When ScBa2TaO6 [Pmmm, #47] (in the ScPb2TaO6 lattice) is calculated with DFT (LDA), the mean electron effective mass is 0.53 electron masses. When ordered Rb0.6Na0.4Br [I4/mmm, #139] (at 2 GPa) is calculated with PBE+D3(BJ) (remark: doubtful: the cell isn't fully relaxed), the mean electron effective mass is 0.35 electron masses. We ran LAK on TiO2 [Fd-3m, #227] (+2.4% (001) biaxial strain, out-of-plane dimension fixed) and found that its mean electron effective mass is 1.06 electron masses. In the lab, unstrained TiO2 (anatase, I41/amd) shows an electron mass of 1 m_e (smallest effective mass, slightly oxygen-deficient). When KYSn2O6 [Amm2, #38] (at 2.5 GPa) is calculated with DFT-PBEsol, the mean electron effective mass is 0.24 electron masses. We ran PBE+D3(BJ) on ordered In0.5Al0.5N [P3m1, #156] (uniaxial [0001] strain of +3%) and found that its mean electron effective mass is 0.10 electron masses. We ran DFT-PBEsol on Bi2ScAlO6 [P4/mmm] (at 3 GPa) and found that its mean electron effective mass is 0.16 electron masses. When AlNbO4 [P-4m2, #115] (at 5 GPa) is calculated with DFT-PBE (remark: doubtful), the mean electron effective mass is 0.72 electron masses. We ran DFT-r2SCAN on CaZn3O4 [Amm2, #38] and found that its mean electron effective mass is 0.26 electron masses. When NaScF4 [P-6, #174] (+2% (11-20) biaxial strain) is calculated with DFT (LDA) (remark: doubtful), the mean electron effective mass is 7.37 electron masses. We ran DFT (LDA) on LaH2F [P6/mmm, #191] (remark: doubtful) and found that its mean electron effective mass is 1.33 electron masses. We ran PBEsol+D3(BJ) on cubic LaAlO3 [Pm-3m] and found that its mean electron effective mass is 0.50 electron masses. We ran DFT-PBE on Ti2N2O [Cmc21, #36] (uniaxial [001] strain of -1%) and found that its mean electron effective mass is 0.96 electron masses. We ran TPSS on BaSrTi2O6 [Pm, #6] (+0.8% (100) biaxial strain) and found that its mean electron effective mass is 0.62 electron masses. We ran DFT-PBEsol on Sn2GeSiO8 [Cmmm, #65] (uniaxial [010] strain of -1%) and found that its mean electron effective mass is 0.23 electron masses. When a sheet of B2PN (-1.6% uniaxial strain along the shortest lattice vector) is calculated with DFT-PBE (remark: doubtful: the differences between the cells may be largely numerical noise or rounding), the mean electron effective mass is 0.56 electron masses. We ran DFT (LDA) on Cs2Pb2Cl3Br3 [Pmmm, #47] (under uniaxial strain of +2.4% in the [010] direction, other dimensions fixed) and found that its mean electron effective mass is 0.21 electron masses. We ran DFT-r2SCAN on Mg3SeTe2 [P3m1, #156] and found that its mean electron effective mass is 0.23 electron masses. When orthorhombic SiSe2 [Ibam, #72] (-1.5% (001) biaxial strain) is calculated with r2SCAN+D3(BJ), the mean electron effective mass is 0.62 electron masses. When In2Ga2AlP5 [R3m, #160] (at 0.5 GPa) is calculated with DFT-PBE, the mean electron effective mass is 0.09 electron masses. When AsI3 [R-3, #148] is calculated with PBEsol+D3(BJ), the mean electron effective mass is 0.68 electron masses. When ordered AlP0.8As0.2 [Imm2, #44] is calculated with RPBE (remark: doubtful), the mean electron effective mass is 0.33 electron masses. We ran DFT-PBEsol on Na3PAs2Br2 [Fmm2] and found that its mean electron effective mass is 1.23 electron masses. When Mg2HfZrO6 [P4/mmm, #123] is calculated with revTPSS, the mean electron effective mass is 0.24 electron masses. When Cs2NaYCl6 [Fm-3m] (on the lattice of Cs2NaLaCl6) is calculated with DFT-PBEsol, the mean electron effective mass is 1.60 electron masses.